GeSi13 (Imm2), neutral Si vacancy (site 6 of 7), 70-atom cell, Ge-rich
functional: SG4
remark: doubtful: it includes the strain energy of another functional's geometry
formation energy E_f: 3.17 eV

Ba2Cu4SnSb3 (P-4m2, tetragonal), neutral Cu vacancy (site 1 of 3), relative to the pure elements, supercell of 30 atoms
functional: r2SCAN+SOC
remark: doubtful: it includes the strain energy of another functional's geometry
formation energy E_f: 0.18 eV

HfW2C2 (R-3m), neutral W-on-Hf antisite, 35-atom cell, from the pure elements
functional: MS2
remark: doubtful: it includes the strain energy of another functional's geometry
formation energy E_f: 2.85 eV

Ca3Sb2S4Te2 (C2/m), neutral H interstitial, 33-atom cell, from the pure elements
functional: rVV10
formation energy E_f: 1.52 eV

MnSnSe4 (C2/m, monoclinic), neutral Sn vacancy, relative to the pure elements, supercell of 36 atoms
functional: DFT-LDA
remark: doubtful: it includes the strain energy of another functional's geometry
formation energy E_f: 3.39 eV

ordered Hf0.875Ti0.125C (C2/m, monoclinic), neutral C vacancy (site 3 of 3), relative to the pure elements, supercell of 32 atoms
functional: r2SCAN-L
remark: doubtful: it includes the strain energy of another functional's geometry
formation energy E_f: 1.75 eV

Ca4PdAg (P4/mmm, tetragonal), neutral Ag-on-Pd antisite defect, relative to the pure elements, supercell of 24 atoms
functional: r²SCAN
formation energy E_f: 1.17 eV

Mg5Ag4Zn (P4/mmm), neutral Mg vacancy (site 3 of 3), 40-atom cell, from the pure elements
functional: BEEF-vdW
remark: doubtful: it includes the strain energy of another functional's geometry
formation energy E_f: 0.83 eV

Mg2Zn3S4Se (Cm, monoclinic), neutral Zn vacancy (next to 4 S), relative to the pure elements, supercell of 30 atoms
functional: SCAN
remark: doubtful: it includes the strain energy of another functional's geometry
formation energy E_f: 4.73 eV

Ga4NP2As (Pmm2, orthorhombic), neutral Ga vacancy (next to 4 P), relative to the pure elements, supercell of 32 atoms
functional: r²SCAN
formation energy E_f: 4.33 eV

LaAuOS (Cmme, orthorhombic), neutral interstitial Au, relative to the pure elements, supercell of 32 atoms
functional: MACE-MPA-0 (machine-learned potential)
formation energy E_f: 2.59 eV

ordered CdS0.5Se0.5 (I4_1/amd, tetragonal), neutral Se vacancy, relative to the pure elements, supercell of 32 atoms
functional: r²SCAN
formation energy E_f: 2.52 eV